At the transition-state theory on HSE06-D3(BJ)//r²SCAN+rVV10 level, the reaction O-H* + HfCl4 → O-HfCl3* + HCl on amorphous InGaZnO4 with 6.9 OH per nm² (1.16 nm² cell, gas at 10 Pa) (remark: not checked against measurements; one patch of a glass that a learned potential made; the slab has a lower form) shows a Arrhenius activation energy of desorption of the gaseous product (250 °C) of 0.44 eV and a log10 of the rate constant of desorption of the gaseous product in s⁻¹ (250 °C) of 11.0.